Calculated properties

- BaBiBSe4 (P21/m): r2SCAN+rVV10 electrons per atom (filled shells, Ba 5p) 6.0, band centre from the valence band top (filled shells, Ba 5p) -12.85 eV, electrons per atom (filled shells, Bi 6s) 2.0, band centre from the valence band top (filled shells, Bi 6s) -10.24 eV, electrons per atom (filled shells, Bi 6p) 2.2, electrons per atom (filled shells, B 2p) 2.3